DFT results

Task: estimate the r²SCAN result for an O atom (bonded to 2 In and 2 Zn; 2.69 Å from the defect) at an O vacancy (charge +2; the missing O was bonded to 1 In and 2 Ga; nearest metals Ga at 1.9 Å, Ga at 2.2 Å, In at 2.3 Å, Zn at 2.8 Å and Zn at 2.9 Å) in amorphous-phase InGaZnO4 (remark: such values missed their lab check; a learned potential made the glass).
Answer: C_Q(¹⁷O) -2.98 MHz and EFG asymmetry parameter η 0.34